First-principles data

According to HSEsol, a (001)-oriented surface of MgRhIn2 (Cmcm) (8.4 Å film) (remark: doubtful: it includes the strain energy of another functional's geometry) has a surface formation energy of 1.1 J m⁻². At the DFT (r2SCAN) level, a (100)-oriented surface of Ti2RuNiGe2 (Pmn2_1) (3.8 Å film) shows a surface formation energy of 1.9 J m⁻². According to hybrid DFT (HSE06), a (010)-oriented surface of ScHf3Pt2 (Pmc2_1) (8.1 Å film) (remark: doubtful: it includes the strain energy of another functional's geometry) has a surface formation energy of 2.2 J m⁻². According to DFT (PBEsol), a (001)-oriented surface of Pt2Ni (I4_1/amd) (17.1 Å film) has a surface formation energy of 2.6 J m⁻². At the r²SCAN+SOC level, a (110)-oriented surface of Cu2SnS2Se (Cmc2_1) (5.8 Å film) shows a surface formation energy of 0.4 J m⁻². At the r²SCAN-L level, a (11-20)-oriented surface of Ba2NiZn (R3m) (8.7 Å film) (remark: doubtful: it includes the strain energy of another functional's geometry) shows a surface formation energy of 0.5 J m⁻². According to PET-MAD-S 1.6 (machine-learned potential), a (010)-oriented surface of Hf4NbC2N3 (Cm) (4.5 Å film) has a surface formation energy of 1.7 J m⁻². At the DFT (PBEsol) level, the (10-10) surface of PdNi2 (P-3m1) (9.0 Å film) shows a surface formation energy of 2.0 J m⁻².